Crystal, Theory, Remark, Result
one N atom on free-standing monolayer 1H-MoS2 with O in place of one S of the upper face, RPBE-D3(0) on r2SCAN+rVV10 geometries, "r2SCAN+rVV10 missed the one such barrier measured; partly strain, at r2SCAN+rVV10's lattice constant", energy relative to the free atom (at the transition state for passing through) 0.42 eV; energy relative to ½ N2 (at the transition state for passing through) 5.45 eV; energy relative to an adatom on the pristine sheet (at the transition state for passing through) 1.85 eV
one S atom on free-standing pristine monolayer 1H-MoS2, rev-vdW-DF2 on r2SCAN+rVV10 geometries, "r2SCAN+rVV10 missed the one such barrier measured; bonds of the sheet break open; the guest pulls one of the sheet's atoms from its place; changing places with one of the sheet's atoms may be far easier; partly strain, at r2SCAN+rVV10's lattice constant", energy relative to the free atom (at the transition state for passing through) 3.16 eV
one Br atom on free-standing graphene with a divacancy whose 4 rim atoms are replaced by O, rev-vdW-DF2 on r2SCAN+rVV10 geometries, "r2SCAN+rVV10 missed the one such barrier measured; bonds of the sheet break open; partly strain, at r2SCAN+rVV10's lattice constant", energy relative to the free atom (at the transition state for passing through) 1.75 eV; energy relative to ½ Br2 (at the transition state for passing through) 2.99 eV; energy relative to an adatom on the pristine sheet (at the transition state for passing through) 2.62 eV
"single C atom on free-standing monolayer 1H-WS2 with two S vacancies, one per face, as close together as possible", HSE06-D3(BJ) on r2SCAN+rVV10 geometries, "r2SCAN+rVV10 missed the one such barrier measured; bonds of the sheet break open; partly strain, at r2SCAN+rVV10's lattice constant", energy relative to the free atom (at the transition state for passing through) -7.83 eV; energy relative to an adatom on the pristine sheet (at the transition state for passing through) -6.11 eV